Computed values

* amorphous Ga-Zn mixed oxide with a molar Ga-to-Zn ratio of 5:1, O atom (neighbours Ga at 1.86 Å (which has 4 O), Ga at 1.88 Å (4 O), Zn at 1.97 Å (4 O); H at 2.27 Å; 2.27 Å from the defect) at interstitial H (charge 0; as H on metal; nearest metals Zn at 1.8 Å, Zn at 2.3 Å, Ga at 2.5 Å, Ga at 2.9 Å and Ga at 3.1 Å): LAK on r2SCAN geometries (remark: a learned potential made the glass; this form is never the stable one in HSE06) isotropic ¹⁷O hyperfine coupling -52.3 MHz, principal ¹⁷O hyperfine value (smallest in size) -32.8 MHz, principal ¹⁷O hyperfine value (middle in size) -33.1 MHz, principal ¹⁷O hyperfine value (largest in size) -90.9 MHz
* amorphous Ga-Zn mixed oxide with a molar Ga-to-Zn ratio of 1:5, O atom (neighbours Zn at 1.89 Å (which has 3 O), Ga at 1.89 Å (3 O), Zn at 2.08 Å (4 O), Zn at 2.10 Å (4 O); 2.57 Å from the defect) at an O vacancy (charge +1; the missing O was bonded to 1 Ga and 2 Zn; nearest metals Ga at 1.8 Å, Zn at 1.9 Å, Zn at 2.6 Å, Zn at 2.8 Å and Zn at 2.9 Å): HSE06 on r2SCAN geometries (remark: not checked against measurements; a learned potential made the glass; this form is never the stable one in HSE06) isotropic ¹⁷O hyperfine coupling -61.6 MHz, principal ¹⁷O hyperfine value (smallest in size) -52.0 MHz, principal ¹⁷O hyperfine value (middle in size) -52.8 MHz, principal ¹⁷O hyperfine value (largest in size) -80.1 MHz
* a-InGaZnO (In:Ga:Zn = 1:1:2), O atom (neighbours Zn at 1.89 Å (which has 3 O), Zn at 1.95 Å (4 O), In at 2.14 Å (5 O); 3.33 Å from the defect) at an O vacancy (charge +1; the missing O was bonded to 1 In, 1 Ga and 2 Zn; nearest metals Zn at 1.8 Å, Zn at 2.1 Å, In at 2.1 Å, Ga at 2.4 Å and Zn at 3.5 Å): LAK on r2SCAN geometries (remark: not checked against measurements; a learned potential made the glass; it may ionize in a larger cell; this form is never the stable one in HSE06) isotropic ¹⁷O hyperfine coupling -45.3 MHz, principal ¹⁷O hyperfine value (smallest in size) -36.2 MHz, principal ¹⁷O hyperfine value (middle in size) -36.4 MHz, principal ¹⁷O hyperfine value (largest in size) -63.2 MHz
* amorphous In-Ga-Zn oxide (In:Ga:Zn = 2:1:2), O atom (neighbours Ga at 1.84 Å (which has 3 O), In at 2.12 Å (4 O), In at 2.24 Å (6 O); 3.06 Å from the defect) at an O vacancy (charge +1; the missing O was bonded to 2 In, 1 Ga and 1 Zn; nearest metals Ga at 1.8 Å, Zn at 1.9 Å, In at 2.7 Å, In at 2.8 Å and Zn at 3.3 Å): HSE06 on r2SCAN geometries (remark: not checked against measurements; a learned potential made the glass; this form is never the stable one in HSE06) isotropic ¹⁷O hyperfine coupling -40.1 MHz, principal ¹⁷O hyperfine value (smallest in size) -29.3 MHz, principal ¹⁷O hyperfine value (middle in size) -29.4 MHz, principal ¹⁷O hyperfine value (largest in size) -61.6 MHz